Simulation summary

Compound & System & Functional & Remark & Result \\
\hline
otherwise H-covered Si(001)-2×1 & band of the antisymmetric deformation of SiH3 bonded to Ge (4 modes per cell) at the reacting site after the step Si2H6(g) → SiH3* + SiH3* (at neighbouring atoms of two dimers in one row (bare Ge and bare Ge)), 2.4 nm² cell & PBEsol & not checked against measurements; the product may have lower forms; rough, from few k-points & infrared band strength per cell, summed over the two in-plane axes 240 km/mol \\
amorphous SiO$_{2}$ slab bearing 4.1 OH per square nanometer of surface & band of the symmetric C-H stretch of CH3 bonded to N (2 modes per cell) at the reacting site before the step O-H* + O-SiMe2(NMe2)* → (O)2SiMe2* + HNMe2 (earlier: SiMe2(NMe2)2 binds at O-H and loses NMe2 as HNMe2), simulation cell of 1.5 nm² & r2SCAN+rVV10 & not checked against measurements; one small patch, and a learned potential made the glass & out-of-plane IR intensity per cell 100 km/mol \\